Calculated properties

| Compound | Case | Method | Remark | Result |
|---|---|---|---|---|
| the reaction SiH2CH2CHCH2* → CH2CHCH2* + SiH2* on Co/Si-terminated CoSi2(110) | - | r2SCAN+rVV10//rev-vdW-DF2 | not checked against measurements | ΔE of reaction with adsorbates at infinite separation 0.25 eV |
| bare Au(111) | ordered monolayer of the thiol C4H10S (R-SH → RS* + ½ H2, R = butyl), 5.49 molecules per nm², 2 per cell | BEEF-vdW on rev-vdW-DF2 geometries | this kind of calculation missed its lab check; without the metal adatoms that real thiolates bind; such changes were mostly too negative; without the herringbone reconstruction | WF shift vs. uncoated substrate -0.89 eV |
| 5-fold site of α-AlF3(01-12) | reaction Al* + 3 F* + 3 SiI4(g) → Al vacancy + AlI3(g) + 3 SiFI3(g) at a top Al atom (originally bonded to 5 F), simulation cell with a 1.92 nm² cross-section parallel to the surface | HSE06-D3(BJ)//r2SCAN+rVV10 | r2SCAN+rVV10 missed its lab check on which materials etch | overall reaction energy, normalised to the number of atoms removed 4.67 eV |
| gaseous tBuCl⁺ | doublet, cation of: tert-butyl chloride | ωB97X-D3(BJ) | the ion is at best metastable | Hirshfeld spin population of the carbon atom with no attached hydrogen 0.13; Hirshfeld N_α − N_β for the Cl atom 0.52 |